DFT results

| formula | symmetry | theory | bulk modulus K [GPa] |
|---|---|---|---|
| OsSc₂Zn₃ | P4/mmm | SevenNet-0 (machine-learned potential) | 99 |
| Ru₃VO₈ | Immm | PBEsol | 268 |
| IrMoWTi | F4̄3m | PET-OMat-S (machine-learned potential) | 244 |
| CuFe₄Cr | F4̄3m | PET-OMat-S (machine-learned potential) | 131 |